With HSE06 hybrid DFT, we obtain for the S2 Sn1 Sr1(100) surface (P21/c) (outermost layer S, subsurface Sn and S, from the bulk band edges) a CBM depth below vacuum of 3.90 eV.